Calculated properties

| Compound | Space group | Case | Theory | Remark | Result |
|---|---|---|---|---|---|
| Mg4SeTe3 | P-4m2 | As substituting for Se, 1 in 4 | DFT-LDA | - | M_tot per cell 1 μB; largest atomic spin magnetic moment 0.304 μB |
| LaBi2FeO6 | R3 | cadmium-for-bismuth substitution (Cd_Bi) (6-fold site), 1 out of 6 | DFT (PBEsol) | - | M_tot per cell 12 μB; largest atomic spin magnetic moment 3.706 μB |
| ordered Mg0.5Zn0.5O | R-3m | copper-for-magnesium substitution (Cu_Mg), biaxial ε∥ = -1.6% in (0001) ({111} in cubic indices), 1/7 substitution | mBJ | - | M_tot per cell 1 μB; largest atomic spin magnetic moment 0.726 μB |
| rutile-type ZrO2 | - | bismuth-for-zirconium substitution (Bi_Zr), 1 out of 8 | DFT-LDA | doubtful | M_tot per cell 0.488 μB; largest atomic spin magnetic moment 0.096 μB |
| ordered Al0.75In0.25P | P-43m | neutral phosphorus vacancy defect (v_P), 32-atom simulation cell | rev-vdW-DF2 | doubtful | M_tot per cell 0.998 μB |
| ordered MoS0.5Te1.5 | P-3m1 | phosphorus-for-sulfur substitution (P_S), 16.7% P substitution | LAK | doubtful | M_tot per cell 0.125 μB; largest atomic spin magnetic moment 0.026 μB |
| GeSi2 | P3m1 | indium-for-germanium substitution (In_Ge) (site 2 of 2), 1 out of 8 | HSEsol | doubtful | M_tot per cell 0.000 μB; largest atomic spin magnetic moment 0.000 μB |
| chalcopyrite BeSnAs2 | I-42d | neutral As vacancy, 32-atom cell | DFT (r2SCAN) | - | M_tot per cell 0.992 μB; largest atomic spin magnetic moment 0.096 μB |
| CsK3Br4 | Im-3m | Te substituting for Br, 1 in 16 | DFT (PBE) | - | M_tot per cell 1 μB; largest atomic spin magnetic moment 0.335 μB |
| ordered WSe1.5S0.5 | - | arsenic-for-sulfur substitution (As_S) in a sheet, 25% As substitution | DFT (r2SCAN) | doubtful: the moment doesn't fit the electron count, so bands are partly filled on this k-mesh | M_tot per cell 0.555 μB; largest atomic spin magnetic moment 0.100 μB |
| ordered Cd0.5Hg0.5S | P3m1 | arsenic-for-sulfur substitution (As_S) (next to 1 Cd and 3 Hg), 1 out of 18 | B3LYP | - | M_tot per cell 1 μB; largest atomic spin magnetic moment 0.165 μB |
| BiSb3Se2Te4 | - | Ti substituting for Sb (site 2 of 3) in a sheet, 1 in 6 | DFT-LDA | doubtful: the moment doesn't fit the electron count, so bands are partly filled on this k-mesh | M_tot per cell 0.778 μB; largest atomic spin magnetic moment 0.493 μB |
| AuBr | Fddd | sulfur-for-bromine substitution (S_Br), doped with 6.25% sulfur and biaxially strained by +2% in the (110) plane | PBE+D3(BJ) | - | M_tot per cell 1 μB; largest atomic spin magnetic moment 0.378 μB |
| TiSn3S8 | R-3m | phosphorus-for-sulfur substitution (P_S) (next to 2 Sn and 1 Ti), 1 out of 16 | DFT-LDA | doubtful | M_tot per cell 0.002 μB; largest atomic spin magnetic moment 0.001 μB |
| As | - | substitutional tellurium (Te_As) in a sheet, 1 out of 32 | MS2 | doubtful | M_tot per cell 0.992 μB |
| Ge2SiN4 | R3m | indium-for-silicon substitution (In_Si) (6-fold site), 1 out of 4 | DFT (PBEsol) | doubtful | M_tot per cell 0.487 μB; largest atomic spin magnetic moment 0.051 μB |
| WMoSeTe3 | P3m1 | neutral molybdenum vacancy defect (v_Mo), 24-atom simulation cell | DFT-LDA | doubtful: the moment doesn't fit the electron count, so bands are partly filled on this k-mesh | M_tot per cell 1.107 μB; largest atomic spin magnetic moment 0.198 μB |
| Cd5Se2Te3 | Cm | Ag substituting for Cd (site 3 of 5), 1 in 15 | DFT (PBE) | doubtful: the moment doesn't fit the electron count, so bands are partly filled on this k-mesh | M_tot per cell 0.541 μB; largest atomic spin magnetic moment 0.057 μB |
| willemite-II Si3N4 | - | carbon-for-nitrogen substitution (C_N), 1 out of 16 | DFT (PBEsol) | doubtful | M_tot per cell 1 μB |
| HgZnSSe | P3m1 | copper-for-zinc substitution (Cu_Zn), 1 out of 9 | DFT (PBEsol) | doubtful | M_tot per cell 0.434 μB; largest atomic spin magnetic moment 0.100 μB |
| orthorhombic CaCl2 | Pnnm | antimony-for-calcium substitution (Sb_Ca), 25% Sb substitution | DFT (PBEsol) | - | M_tot per cell 1 μB; largest atomic spin magnetic moment 0.365 μB |
| cubic WO3 | - | nitrogen-for-oxygen substitution (N_O), 16.7% N substitution | DFT (PBE) | - | M_tot per cell 1 μB; largest atomic spin magnetic moment 0.481 μB |
| WMoSe3Te | P3m1 | neutral tungsten vacancy defect (v_W), 24-atom simulation cell | rev-vdW-DF2 | doubtful | M_tot per cell 0.308 μB; largest atomic spin magnetic moment 0.046 μB |
| CdHg2Te3 | P3m1 | bismuth-for-tellurium substitution (Bi_Te) (next to 1 Cd and 3 Hg), 1 out of 12 | DFT (PBE) | doubtful | M_tot per cell 0.380 μB; largest atomic spin magnetic moment 0.139 μB |